PBEsol on HSE06 geometries gives the point defect Al$_\text{Y}$ in cubic yttrium(III) oxide (Ia-3) (charge +2, spin 1, on the Y site with 6 O at a mean 2.28 Å, about C2 symmetry, nucleus: O with 3 Y at 2.24 to 2.34 Å, with the most spin, mean of 2 alike) a Fermi contact hyperfine coupling a$_{iso}$ of ¹⁷O of -10.4 MHz, a ¹⁷O dipolar hyperfine coupling T (A∥ = a$_{iso}$ + 2T) of -42.0 MHz, an oxygen-17 quadrupole coupling constant (QCC) of -9.61 MHz and a ∫(ρ↑ − ρ↓) dV over the atom's Voronoi cell of 0.573 electrons.
DD-PBE0 on HSE06 geometries gives the F$_\text{i}$–Cl$_\text{O}$ center in monoclinic zirconium oxide (charge -1, spin 1/2, on the O site with 3 Zr at a mean 2.09 Å, about C1 symmetry, nucleus: O with 4 Zr at 2.13 to 2.23 Å, 2.17 Å from the atom with the most spin) a Fermi contact hyperfine coupling a$_{iso}$ of ¹⁷O of 0.92 MHz, a ¹⁷O dipolar hyperfine coupling T (A∥ = a$_{iso}$ + 2T) of -2.94 MHz, an oxygen-17 quadrupole coupling constant (QCC) of -0.89 MHz and a ∫(ρ↑ − ρ↓) dV over the atom's Voronoi cell of 0.037 electrons.
r2SCAN on HSE06 geometries gives the Y$_\text{Al}$–La$_\text{Al}$ center in α-aluminium oxide (charge +2, spin 1, about C1 symmetry, nucleus: O with 3 Al at 1.88 to 1.97 Å, 1 O at 2.14 Å and 1 Y at 2.52 Å, 7.27 Å from the atom with the most spin) (remark: in a test radical the isotropic part was over 25% off the all-electron value) a Fermi contact hyperfine coupling a$_{iso}$ of ¹⁷O of -39.7 MHz and a ¹⁷O dipolar hyperfine coupling T (A∥ = a$_{iso}$ + 2T) of -37.6 MHz.
PBEsol on HSE06 geometries predicts that the H$_\text{i}$–Ta$_\text{Hf}$ center in ordered Hf$_{0.5}$Zr$_{0.5}$O$_2$ (Pc) (polar orthorhombic phase, Hf and Zr in alternate (001) planes, charge +1, spin 1/2, about C1 symmetry, nucleus: O with 1 Ta at 2.13 Å, 2 Zr at 2.16 to 2.26 Å, 1 Hf at 2.26 Å and 1 H at 2.43 Å, 2.13 Å from the atom with the most spin) (remark: this charge is never the stable one) has a Fermi contact hyperfine coupling a$_{iso}$ of ¹⁷O of 1.87 MHz, a ¹⁷O dipolar hyperfine coupling T (A∥ = a$_{iso}$ + 2T) of -3.62 MHz, an oxygen-17 quadrupole coupling constant (QCC) of 0.96 MHz and a ∫(ρ↑ − ρ↓) dV over the atom's Voronoi cell of 0.037 electrons.
r2SCAN on HSE06 geometries gives the Zr$_\text{Si}$–C$_\text{Si}$ center in low quartz (silicon(IV) oxide) (charge -1, spin 1/2, about C1 symmetry, nucleus: O with 1 C at 1.38 Å and 1 Si at 1.63 Å, 1.38 Å from the atom with the most spin) (remark: a lower, rearranged state exists; in a test radical the isotropic part was over 25% off the all-electron value) a Fermi contact hyperfine coupling a$_{iso}$ of ¹⁷O of -24.8 MHz and a ¹⁷O dipolar hyperfine coupling T (A∥ = a$_{iso}$ + 2T) of -17.7 MHz.
DD-PBE0 on HSE06 geometries predicts that the Mg$_\text{Ga}$–C$_\text{O}$ center in monoclinic gallia (charge +2, spin 1/2, on the O site with 3 Ga at a mean 1.91 Å and the Ga site with 6 O at a mean 2.00 Å, about C1 symmetry, nucleus: O with 1 C at 1.37 Å and 2 Ga at 1.94 to 2.19 Å, 1.37 Å from the atom with the most spin) has a Fermi contact hyperfine coupling a$_{iso}$ of ¹⁷O of -8.68 MHz, a ¹⁷O dipolar hyperfine coupling T (A∥ = a$_{iso}$ + 2T) of -15.1 MHz, an oxygen-17 quadrupole coupling constant (QCC) of -6.89 MHz and a ∫(ρ↑ − ρ↓) dV over the atom's Voronoi cell of 0.082 electrons.
HSE06 gives C on O's site next to Sn on Hf's site in monoclinic HfO2 (P21/c) (charge -1, spin 1/2, on the O site with 4 Hf at a mean 2.20 Å, about C1 symmetry, nucleus: O with 4 Hf at 2.14 to 2.23 Å, 2.73 Å from the atom with the most spin) (remark: this charge is never the stable one) a Fermi contact hyperfine coupling a$_{iso}$ of ¹⁷O of -7.10 MHz, a ¹⁷O dipolar hyperfine coupling T (A∥ = a$_{iso}$ + 2T) of -3.80 MHz, an oxygen-17 quadrupole coupling constant (QCC) of -0.77 MHz, an asymmetry of the EFG tensor of 0.38, a ∫(ρ↑ − ρ↓) dV over the atom's Voronoi cell of 0.023 electrons and a l = 0 projected spin population in the atom's PAW sphere of 0.001 electrons.